Simulation summary

According to r²SCAN+rVV10, an α-Ti₃AlC₂ (0001)/hexagonal AlN (101̄0) stack, lattice match 4 has a minimum atom–atom distance between film and substrate of 2.10 angstrom and an interface dipole of 1.31 eV.